First-principles data

r2SCAN+rVV10 with HSE06 band edges gives a Bi2Te3(0001)/Ge2ON2(110) heterostructure a valence offset (film less substrate) of 1.44 eV and a conduction offset (film less substrate) of -2.93 eV.

r2SCAN with spin–orbit coupling gives Ni3Mo2Si (#194) an orbital moments (spins along c, Mo) of 0.002 μB, an orbital moments (spins along c, Ni) of 0.028 μB and an orbital moments (spins along a, Ni) of 0.019 μB.

r2SCAN gives magnesium cyanamide (#194) (at a temperature of 600 K) a lattice thermal conductivity of 12 W/(m K), an isotopically pure lattice thermal conductivity of 12 W/(m K), a lattice thermal conductivity in 100 nm grains of 10 W/(m K), a lattice thermal diffusivity of 3.8 mm²/s and a heat capacity weighted anharmonic linewidth percent of frequency of 4.5.

r2SCAN predicts that PtV2Si2 (#127) has a field gradient Vzz (Pt) of 0.86 ×10²¹ V/m² and a field gradient's asymmetry (Pt) of 0.00.